Calculated properties

Compound & Symmetry & Case & Theory & Remark & Conduction-band effective mass [m0] & experiment \\
\hline
Sb2O3 & P21/m & at p = 8 GPa & r2SCAN+D3(BJ) & - & 0.55 & - \\
Tl3SeO4F & I4/mcm & - & GGA-PBEsol & doubtful & 0.87 & - \\
CSe2 & P42/mnm & at p = 2 GPa & LDA+SOC & - & 0.62 & - \\
BaSrTl4S4 & P2/m & - & HSE & doubtful & 0.35 & - \\
Sn3HfO8 & C222 & - & vdW-DF2 & - & 0.26 & - \\
K2Al3 & I4/mmm & - & HLE16 & - & 0.31 & - \\
CsRbNiF5 & Imm2 & - & r²SCAN & doubtful & 7.93 & - \\
chalcopyrite CdSnP2 & I-42d & - & rSCAN & - & 0.07 & electron mass = 0.036 m_e (chalcopyrite, 300 K) \\
matlockite-type BaFI & - & - & GGA-PBEsol & - & 0.46 & - \\
C4H12F4O2Se2Pb2 & P-1 & at p = 4.5 GPa & r2SCAN+rVV10+SOC & doubtful & 1.64 & - \\
Ruddlesden–Popper Sr3Ti2O7 & I4/mmm & - & GGA-PBEsol & - & 0.57 & - \\
Hf2Zr2S5Se3 & Pm & - & rev-vdW-DF2 & - & 0.42 & - \\